Simulation summary

Task: estimate the r2SCAN + SOC + Boltzmann transport result for CsCl-type ScRu (remark: the same calculation in r2SCAN missed its lab check).
Answer: electron-phonon resistivity ρe-ph at T = 295 K 7.09 μΩ-cm, electron-phonon resistivity ρe-ph at T = 373 K 9.18 μΩ-cm and electron-phonon resistivity ρe-ph at T = 673 K 16.8 μΩ-cm

Q: What does PBEsol + Boltzmann transport with electron-phonon scattering give for EuGe2-type CaSi2 (remark: the same calculation in r2SCAN missed its lab check)?
A: The electron-phonon resistivity at 295 K along [100] is 17.7 μΩ-cm, the electrical resistivity due to phonon scattering at 295 K, current along c is 33.3 μΩ-cm, the resistivity due to phonon scattering at T = 295 K (1/σ_avg, with σ averaged over directions) is 21.0 μΩ-cm and the λ_mfp at 295 K, from ρλ/ρe-ph is 13.8 nm.

Q: What does PBEsol + Boltzmann transport with electron-phonon scattering give for cubic LaIn3 (Pm-3m, #221) (remark: the same calculation in r2SCAN missed its lab check)?
A: The electron-phonon resistivity ρe-ph at T = 295 K is 16.1 μΩ-cm and the λ_mfp at 295 K, from ρλ/ρe-ph is 7.50 nm.

Q: What does r2SCAN + SOC + Boltzmann transport give for cubic Ir2P (Fm-3m, #225) (remark: the same calculation in r2SCAN missed its lab check; the lattice has imaginary phonons at 295 K in one or more functionals)?
A: The electron-phonon resistivity ρe-ph at T = 295 K is 4.96 μΩ-cm, the electron-phonon resistivity ρe-ph at T = 373 K is 6.44 μΩ-cm and the electron-phonon resistivity ρe-ph at T = 673 K is 12.0 μΩ-cm.